Computed values

Zr2NbPt [P4/mmm, #123] by DFT-r2SCAN => EFG tensor eigenvalue Vzz for Zr 2.80 ×10²¹ V/m², ηQ(Zr) 0.90, Zr quadrupolar coupling constant CQ (absolute value) 11.9 MHz, highest ν_NQR(Zr) 3.21 MHz, EFG tensor eigenvalue Vzz for Nb -5.94 ×10²¹ V/m², ηQ(Nb) 0.00
Y4SiSeS2 [P2/m] by DFT-r2SCAN => spectral position of the reflectivity minimum 700 nm, reflectivity at the bottom of the spectral dip 25 %
Ca2Ir2Sn [Immm, #71] by DFT-r2SCAN => real part ε1 of the complex permittivity for 633 nm light -0.10, imaginary permittivity ε″ at 633 nm 18
Tl4CeS4 [C2/m, #12] by r2SCAN+rVV10 => E_f -1.01 eV atom⁻¹